Computed values

1. trigonal Mn2BaF6 (P-31m), parallel spin configuration: DFT-HSE06 total magnetic moment per atom 1.11 μB per atom
2. orthorhombic NiIrFeV (Pmmm): DFT (LDA) (remark: doubtful) total magnetic moment per atom 0.38 μB per atom